{"compound": "C interstitial solute at the 64° (8 -9 1 12)/(3 2 -5 -18) asymmetric GB in hcp-Ru", "system": "site ranked 89 of 106 by stability with a machine-learned interatomic potential (1 = most stable), 0.8 solute atoms/nm²", "method": "r²SCAN + Landauer transport", "remark": "this method missed its lab check on pure metals' clean boundaries", "specific resistance added to the clean boundary's [fΩ m²]": 0.061, "specific resistance [fΩ m²]": 0.753, "mean electron reflection probability (incident from the (8 -9 1 12) grain) [%]": 55.6, "mean electron reflection probability (incident from the (3 2 -5 -18) grain) [%]": 57.4, "Landauer conductance per area [×10¹⁵ S/m²]": 0.7509}